monoclinic AlGa2P3 in Cm, neutral phosphorus vacancy (VP) (site 4 of 6), 36-atom cell
functional: PBEsol
remark: doubtful
net spin magnetic moment per cell: 0.199 μB
largest atomic spin magnetic moment: 0.020 μB

hexagonal Mo3Ni2O8 in P6_3mc, neutral molybdenum vacancy (VMo), 26-atom cell
functional: r2SCAN
net spin magnetic moment per cell: 8 μB
largest atomic spin magnetic moment: 1.659 μB

Zr6Si2O15F in P1, close pair
functional: optB88-vdW
remark: doubtful: the moment doesn't fit the electron count, so bands are partly filled on this k-mesh
net spin magnetic moment per cell: 0.792 μB
largest atomic spin magnetic moment: 0.506 μB

monoclinic VSb2Se4 in C2/m, neutral antimony vacancy (Vac_Sb) (site 1 of 2), 28-atom cell
functional: LDA
net spin magnetic moment per cell: 9 μB
largest atomic spin magnetic moment: 2.603 μB

In2Al2BAs5 in R3m, neutral In vacancy (site 1 of 2), 40-atom cell
functional: TM
remark: doubtful: the moment doesn't fit the electron count, so bands are partly filled on this k-mesh
net spin magnetic moment per cell: 0.631 μB
largest atomic spin magnetic moment: 0.065 μB

rhombohedral AlIn3Zn2O8 in R-3m, lead on the indium site (PbIn), 1 in 6
functional: DD-r2SCANH
remark: doubtful
net spin magnetic moment per cell: 0.500 μB
largest atomic spin magnetic moment: 0.113 μB

NbGaF6 in P312, neutral Ga interstitial, 24-atom cell
functional: LDA
net spin magnetic moment per cell: 1 μB
largest atomic spin magnetic moment: 0.279 μB

monoclinic LaTaO4 in P21/c, Pb substituting for Ta, 25% Pb
functional: AM05
net spin magnetic moment per cell: 1 μB
largest atomic spin magnetic moment: 0.409 μB

orthorhombic Hg3CdS4 in Pmn2_1, gold on the cadmium site (AuCd), 1 in 4
functional: HLE17
remark: doubtful: the moment doesn't fit the electron count, so bands are partly filled on this k-mesh
net spin magnetic moment per cell: 0.866 μB
largest atomic spin magnetic moment: 0.153 μB

tetragonal AlSr2BaO4F in I4/mcm, yttrium on the strontium site (YSr), 1 in 8
functional: PBEsol+SOC
net spin magnetic moment per cell: 0.999 μB
largest atomic spin magnetic moment: 0.456 μB
max. abs. orbital moment on a single atom: 0.013 μB

LiNbO3-type magnesium titanate, copper on the magnesium site (CuMg), 1 in 8
functional: PBEsol
net spin magnetic moment per cell: 1 μB
largest atomic spin magnetic moment: 0.595 μB

rhombohedral In4CdAs4Se in R3m, germanium on the arsenic site (GeAs) (site 1 of 4), 1 in 16
functional: LDA
remark: doubtful
net spin magnetic moment per cell: 0.047 μB
largest atomic spin magnetic moment: 0.008 μB

orthorhombic NbCa3N3 in Cmcm, carbon on the nitrogen site (CN) (6-fold site), 1 in 12
functional: r2SCAN
remark: doubtful: the cells may be in different spin or electronic states, so their differences needn't come from the stated change
net spin magnetic moment per cell: 0.333 μB
largest atomic spin magnetic moment: 0.082 μB

double perovskite OsFeCa2O6 in P2_1/c, niobium on the osmium site (NbOs), 1 in 4
functional: r2SCAN
remark: doubtful
net spin magnetic moment per cell: 11 μB
largest atomic spin magnetic moment: 4.019 μB

SrYBS4 in P21/m, neutral B vacancy, 28-atom cell
functional: PBEsol
remark: doubtful
net spin magnetic moment per cell: 0.403 μB
largest atomic spin magnetic moment: 0.159 μB

wurtzite-stannite copper zinc silicon selenide, nickel on the silicon site (NiSi), 1 in 4
functional: PBEsol
remark: doubtful: the moment doesn't fit the electron count, so bands are partly filled on this k-mesh
net spin magnetic moment per cell: 1.716 μB
largest atomic spin magnetic moment: 0.835 μB